formula  case  method  remark  result
a-SiO₂ with a surface OH coverage of 4.1 per nm²  RuO4 adsorbed on a full inhibitor layer of (dimethylamino)dimethyl(octyl)silane (bound by SiMe2(nOct)(NMe2) + H* → SiC10H23* + C2H7N; 2.8 per nm²), in-plane cell area 1.45 nm²  HSE06-D3(BJ)//r²SCAN+rVV10  not checked against measurements; one patch of a glass that a learned potential made; the slab has a lower form  molecular ΔE_ads (negative for binding) -0.63 eV
model native oxide of Cu: Cu₂O(100), bridging OH coverage 5.6 per nm²  reaction O-H* + HfCl4 → O-HfCl3* + HCl at a full inhibitor layer of bis(dimethylamino)dimethylsilane (bound by SiMe2(NMe2)2 + H* → SiC4H12N* + C2H7N; 1.4 per nm²), less one molecule per cell,, in-plane cell area 1.43 nm²  rev-vdW-DF2//r²SCAN+rVV10  not checked against measurements  overall energy change of reaction from isolated reactants to isolated products -0.76 eV
bare (100) face of TiN  reaction Mo(CO)6 → Mo(CO)5* + CO* at a full inhibitor layer of pyrrole (bound by pyrrole → C4H4N* + ½ H2; 3.9 per nm²), supercell area 1.78 nm², p_gas = 10 Pa  transition-state theory on optB88-vdW//r²SCAN+rVV10  not checked against measurements; from a constrained structure, not a true saddle; the inhibitors move aside, over an unknown barrier; the product can fall back, so it assumes a further step that takes 1 s; with estimated vibrations  log10(r_net / s⁻¹) per site at 150 °C, competing reactions neglected -20.2; log10(r_net / s⁻¹) per site at 250 °C, competing reactions neglected -18.1; log10(r_net / s⁻¹) per site at 350 °C, competing reactions neglected -17.7
Ru(0001) (clean surface)  tricarbonyl(trimethylenemethane)ruthenium adsorbed on a full inhibitor layer of acetone (bound by acetone → C3H5O* + ½ H2; 4.4 per nm²), less one molecule per cell,, supercell area 1.57 nm², p_gas = 10 Pa  transition-state theory on r²SCAN+rVV10  not checked against measurements; it binds more strongly between the inhibitors; with estimated vibrations  log10 of the equilibrium fractional coverage by the intact molecule at 250 °C, ignoring reactions -7.9
amorphous HfO2 with 6.7 OH per nm²  reaction C8H11O3Si* + H* → C8H12O3Si at a full inhibitor layer of trimethoxy(phenyl)silane (bound by SiPh(OMe)3 + H* → SiC8H11O2* + CH4O; 2.5 per nm²), 1.19 nm² cell  optB88-vdW//r²SCAN+rVV10  r2SCAN+rVV10 missed its lab check on layers' densities and losses; one patch of a glass that a learned potential made  reaction energy ΔE, products in the adsorbed state 0.78 eV; reaction energy with products at infinite separation 2.36 eV; by-product desorption energy 1.58 eV
native-oxide model for ruthenium consisting of a disordered RuO₂ layer on Ru(0001) with 3.8 OH per square nanometre  reaction HfCp(OMe)3 → Hf(OMe)3* + C5H5* (HfCp(OMe)3 = (cyclopentadienyl)trimethoxohafnium), in-plane cell area 1.57 nm²  RPBE//r²SCAN+rVV10  r2SCAN+rVV10 missed its lab check on barriers; a lower path may exist; includes a change of the surface's moments; includes a rearrangement of the surface; its electronic state is in doubt; one patch of a glass that a learned potential made  energy barrier with respect to the adsorbed state 2.31 eV
W(110) (clean surface)  reaction MoOF4 → MoOF3* + F* at a full inhibitor layer of butanethiol (bound by BuSH → C4H9S* + ½ H2; 6.1 per nm²), in-plane cell area 1.48 nm²  rev-vdW-DF2//r²SCAN+rVV10  not checked against measurements  energy of the adsorbed products relative to the separated reactants -1.81 eV
bare Cu(111)  reaction CoCp(CO)2 → Co(C5H5)(CO)* + CO* (CoCp(CO)2 = dicarbonyl(cyclopentadienyl)cobalt) at a full inhibitor layer of butanethiol (bound by BuSH → C4H9S* + ½ H2; 6.1 per nm²), 1.48 nm² cell  optB88-vdW//r²SCAN+rVV10  not checked against measurements; the inhibitors move aside, over an unknown barrier; the top may be a constrained point on the way into the layer  transition-state energy relative to the separated reactants 5.12 eV; transition-state destabilization by the inhibitor (positive if raised), inhibited minus uninhibited surface at their respective best sites 5.76 eV
dimerized (100) face of Si₀.₅Ge₀.₅ (2×1 reconstruction, every dimer atom singly H-terminated)  reaction Si-H* + Hf(NMe2)4 → Si-NMe2* + HfH(NMe2)3 (Hf(NMe2)4 = tetrakis(dimethylamido)hafnium), in-plane cell area 1.22 nm²  rev-vdW-DF2//r²SCAN+rVV10  not checked against measurements; one random arrangement of the alloy  energy of the adsorbed products relative to the separated reactants -0.07 eV; by-product desorption energy 0.44 eV
Ge(100)-(2×1):H with one H per dimer atom  reaction Ge-H* + HfCl4 → Ge-HfCl3* + HCl, in-plane cell area 1.28 nm²  r²SCAN+rVV10  -  newly formed Hf-Ge bond length in the product 2.65 Å
Si(100)-(2×1), with one NH2 and one H on each dimer, and every NH2 on the same side of the row  reaction [C4H9S]* + MoO2Cl2 → Cl* + [C4H9S]MoO2Cl at a full inhibitor layer of butanethiol (bound by BuSH + NH2* → C4H9S* + NH3; 3.4 per nm²), 1.18 nm² cell  r²SCAN+rVV10  an unconfirmed saddle  TS bond length of the reacting Mo–S pair 2.43 Å; TS bond length of the reacting Cl–Si pair 2.47 Å; TS bond length of the reacting Mo–Cl pair 2.60 Å; TS bond length of the reacting S–Si pair 2.66 Å
Mo(110)-(2×1)-O (0.5 ML, threefold hollow sites)  reaction [C4H9S]* + MoCl5 → Cl* + [C4H9S]MoCl4 at a full inhibitor layer of butanethiol (bound by BuSH → C4H9S* + ½ H2; 5.0 per nm²), supercell area 1.82 nm², p_gas = 10 Pa  transition-state theory on rev-vdW-DF2//r²SCAN+rVV10  not checked against measurements; each molecule is taken to wait as the bound ion; the separated products may be too high; with estimated vibrations  E_A (Arrhenius) for volatile product desorption at 400 °C 1.12 eV; log10[k_des(product) (s⁻¹)] at 400 °C 11.2
hydroxylated rutile SnO₂(110), with 4.7 terminal OH and 4.7 bridging OH per nm²  reaction Ru(tmm)(CO)3 → Ru(tmm)(CO)2* + CO (Ru(tmm)(CO)3 = tricarbonyl(trimethylenemethane)ruthenium), supercell area 1.29 nm², p_gas = 10 Pa  transition-state theory on optB88-vdW//r²SCAN+rVV10  not checked against measurements; sensitive to the slab's thickness; with estimated vibrations  E_A (Arrhenius) for volatile product desorption at 250 °C 0.23 eV; log10[k_des(product) (s⁻¹)] at 250 °C 11.0
hexagonal La₂O₃(0001) surface with a hydroxyl density of 10.0 OH/nm²  reaction O-H* + MoCl5 → O-MoCl4* + HCl at a full inhibitor layer of aniline (bound by aniline + OH* → C6H6N* + H2O; 3.3 per nm²), less one molecule per cell,, supercell area 1.20 nm², p_gas = 10 Pa  transition-state theory on rev-vdW-DF2//r²SCAN+rVV10  not checked against measurements; from a constrained structure, not a true saddle; other bonds change too; the adsorbed precursor is ionized, so this holds only at about one per cell; the slab has a lower form; the surface has many forms, and lower ones may exist; the true top may be higher; with estimated vibrations  log10(r_net / s⁻¹) per site at 250 °C, competing reactions neglected 4.1; log10(r_net / s⁻¹) per site at 400 °C, competing reactions neglected 4.1; log10(r_net / s⁻¹) per site at 550 °C, competing reactions neglected 4.0
bare Ru(0001) versus bare amorphous HfO2  initial uptake of bis(cyclopentadienyl)ruthenium with no inhibitor, precursor at 10 Pa  transition-state theory on r²SCAN+rVV10 (no better than guessing on published processes)  this method missed its lab check on sticking probabilities; first steps on ideal surfaces, not a film's selectivity; one patch of a glass that a learned potential made; the limits are for a further step that takes 1 s or no time; this approach missed its lab check on selectivity; uptake on Ru(0001) may be too high; uptake on bare HfO2 is rough  lower limit of the decadic logarithm of the Ru(0001)/clean HfO₂ uptake rate ratio at 150 °C 0.0; lower limit of the decadic logarithm of the Ru(0001)/clean HfO₂ uptake rate ratio at 350 °C 8.8; log10 uptake-rate ratio Ru(0001) / bare HfO₂, upper limit, at 150 °C 11.2; log10 uptake-rate ratio Ru(0001) / bare HfO₂, upper limit, at 350 °C 11.0
bare C54-TiSi2(001)  reaction C5H7O2* + H2 → Hacac + H* at a full inhibitor layer of acetylacetone (enol) (bound by Hacac → C5H7O2* + H*; 2.6 per nm²), 1.57 nm² cell, gas at 10 Pa  transition-state theory on rev-vdW-DF2//r²SCAN+rVV10  r2SCAN+rVV10 missed its lab check on layers' densities and losses; from a constrained structure, not a true saddle; the slab has a lower form; with estimated vibrations  log10(r_net / s⁻¹) per site at 150 °C, competing reactions neglected -20.9; log10(r_net / s⁻¹) per site at 250 °C, competing reactions neglected -15.4; log10(r_net / s⁻¹) per site at 350 °C, competing reactions neglected -11.8; log10(r_net / s⁻¹) per site at 450 °C, competing reactions neglected -9.2